Task: estimate the DFT (r2SCAN) result for cubic K3ScF6 (Fm-3m).
Answer: calculated direct gap Eg,dir 7.157 eV

Task: estimate the GW (G0W0@r2SCAN) result for C8H7NO2 (No. 4) (at p = 0.5 GPa).
Answer: calculated direct gap Eg,dir 4.667 eV

Task: estimate the hybrid DFT (HSE06) result for BaRuO4 (No. 141).
Answer: calculated direct gap Eg,dir 2.571 eV, largest on-site spin moment 1.117 μB and optical transition energy (median) 8.115 eV

Q: What does CAM-B3LYP give for LaInCaTe3 (Cmcm)?
A: The calculated direct gap Eg,dir is 4.787 eV.

Q: What does HISS+SOC give for Cd3Zn2Se4Te (No. 160)?
A: The calculated direct gap Eg,dir is 0.743 eV and the mh* (harmonic average over directions) is 0.293 mₑ.

Q: What does HISS give for C3H12AlN (R3m) (at 1 GPa)?
A: The calculated direct gap Eg,dir is 7.441 eV.

Q: What does DFT (LDA) give for La2PbI2 (R-3m) (+0.5% biaxial strain in the (001) plane)?
A: The calculated direct gap Eg,dir is 0.461 eV.

Task: estimate the hybrid DFT (HSE06) result for Ga4In3P5As2 (No. 160) (biaxial ε∥ = +3%, (0001) plane).
Answer: calculated direct gap Eg,dir 0.857 eV